1. Y5Sb3O14 (Pm): r²SCAN formation enthalpy -2.9 eV/atom
2. AgSiTe2 (P-1): r²SCAN+rVV10 formation enthalpy -0.1 eV/atom
3. Pt3GeSe5 (Cm): r²SCAN+rVV10 formation enthalpy -0.5 eV/atom
4. Tl2Sb2SeS3 (P-1): r²SCAN formation enthalpy -0.4 eV/atom
5. ZrGe7 (Pmma): r²SCAN formation enthalpy -0.2 eV/atom
6. Sc2Se3 (Immm): r²SCAN+rVV10 formation enthalpy -1.9 eV/atom
7. Mg3SbP (P2_1/m): r²SCAN+rVV10 formation enthalpy -0.6 eV/atom
8. BaRh4Si4 (I4/m): r²SCAN formation enthalpy -0.7 eV/atom
9. ScPt4Al (I4/mmm): r²SCAN formation enthalpy -1.1 eV/atom
10. Y3CuO5 (P2_1/m): r²SCAN+rVV10 formation enthalpy -3.3 eV/atom
11. Mn3AgAsTe2 (P4/nmm): r²SCAN+rVV10 formation enthalpy -0.4 eV/atom
12. Au2CSe (Amm2): r²SCAN+rVV10 formation enthalpy 0.8 eV/atom
13. YPdGe (Imm2): r²SCAN formation enthalpy -1.0 eV/atom
14. Ba2MoSnAs4 (P2_1/m): r²SCAN formation enthalpy -0.7 eV/atom
15. W2Ni3B (P6_3/mmc): r²SCAN formation enthalpy 0.0 eV/atom
16. CsRb7Au8 (R-3m): r²SCAN formation enthalpy -0.3 eV/atom